Computed values

Compound  Space group  System  Theory  Remark  Result
MgCdHg2Te4  R3m, rhombohedral  (11-20) surface, 9.2 Å slab  DFT (r2SCAN)  -  calculated electronic band gap 1.5 eV
PbZr3O7  P2_1/m, monoclinic  -  DFT-PBEsol  -  effective mass of electrons 0.94 m_e
ZrTiGe  I4/mmm  -  DFT-PBEsol  without LO-TO splitting  highest optical phonon frequency at Γ 306 cm^-1
Ti3Ni3Ge2Si  P-62m  (10-10) surface, 10.7 Å film  hybrid DFT (HSE06)  doubtful: it includes the strain energy of another functional's geometry  surface energy γ 2.4 J/m2
CdHgSeTe  P3m1, trigonal  neutral cadmium-on-mercury antisite defect (Cd_Hg) (next to 4 Te), 48 atoms per supercell  DFT (r2SCAN)  -  calculated highest occupied to lowest unoccupied eigenvalue gap 0.000 eV
Zr3Ni2Si4  C2/m, monoclinic  neutral vacant silicon site (Va_Si) (4-fold site), relative to the pure elements, supercell of 27 atoms  PET-MAD-S 1.6 (machine-learned potential)  -  defect formation enthalpy ΔH_f 2.9 eV
ordered PbS0.2Te0.8  C2/m, monoclinic  -  DFT-PBEsol  -  bulk modulus B 47 GPa
Cs2MoOF5  I4mm  (100) surface, 6.4 Å film  r²SCAN+D3(BJ)  -  maximum local spin moment 0.522 μ_B
HgZn2S2Se  R3m, rhombohedral  (11-20) surface, 3.9 Å slab  DFT (r2SCAN)  -  calculated lowest direct bandgap 2.629 eV
Ni3Si4  C2/m, monoclinic  -  DFT (r2SCAN)  -  length of lattice vector a 6.246 angstrom; b 3.623 angstrom; lattice constant c 8.168 angstrom; density ρ 5.362 g/cm^3; ⟨d_NN⟩ 2.313 angstrom; mean interatomic distance between silicon and its 6 nearest neighbouring atoms 2.378 angstrom
NbMoS2Se2  -  sheet  hybrid DFT (HSE06)  doubtful  work function Φ 5.8 eV
FrTe  Pbam  Sb substituting for Te, 1 in 16  hybrid DFT (HSE06)  -  calculated largest spacing between adjacent energy levels near the Fermi level 0.890 eV; calculated highest occupied to lowest unoccupied eigenvalue gap 0.890 eV; total magnetization of the cell 1 μ_B; maximum local spin moment 0.438 μ_B
W2N3  P63/mmc  O substituting for N (3-fold site), 1 in 24  r²SCAN+rVV10  -  electronic DOS in a window of about ±0.4 eV centered on the Fermi energy 0.328 states/eV per atom
tellurium (Te)  Pm-3m, cubic  (111) surface, 10.9 Å slab  DFT-PBEsol  -  electronic DOS in a window of about ±0.2 eV centered on the Fermi energy 0.448 states/eV per atom
LaO2  C2/m  (010) surface, 4.1 Å film  hybrid DFT (HSE06)  -  surface energy γ 0.9 J/m2
UVC2  Pnma, orthorhombic  neutral vacant uranium site (Va_U), relative to the pure elements, supercell of 32 atoms  DFT-PBEsol  -  defect formation enthalpy ΔH_f 6.0 eV
WMo5N6  R32  Zr substituting for Mo (site 1 of 3), 1 in 20  DFT (r2SCAN)  -  substitution energy E_sub -3.1 eV
Ti2Ga  I4/mmm  neutral Ga vacancy, 27-atom cell  DFT (r2SCAN)  -  average outward movement of the atoms coordinating the defect site -0.096 angstrom; largest host-atom relaxation distance 0.234 angstrom
Pb3SeTe2  Pmmn, orthorhombic  (010) surface, 6.4 Å slab  hybrid DFT (HSE06)  -  ⟨d_NN⟩ 2.931 angstrom; z_max − z_min of the slab's atomic positions 3.432 angstrom; closest atom–atom distance 2.789 angstrom
MnSbSe2Br  Pnma, orthorhombic  (001) surface, 12.7 Å slab  HISS  not the ground state  ionization energy 5.8 eV
Cd2Zn2S3Se  R3m, rhombohedral  (11-20) surface, 10.0 Å slab  DFT (LDA)  -  ionization energy 5.9 eV
Al7P3As4  R3m, rhombohedral  silicon atom occupying an aluminum lattice site (Si_Al) (site 2 of 7), 1 out of 21  optB88-vdW  doubtful: it includes the strain energy of another functional's geometry  substitution energy E_sub 2.4 eV
Ga4PAs2Sb  P3m1  Te substituting for Sb (site 1 of 2), 1 in 6  TM  -  calculated highest occupied to lowest unoccupied eigenvalue gap 0.000 eV
Hf2Nb3C5  C2/m, monoclinic  titanium atom occupying a niobium lattice site (Ti_Nb) (site 1 of 2), 1 out of 9  DFT (r2SCAN)  -  substitution energy E_sub -0.6 eV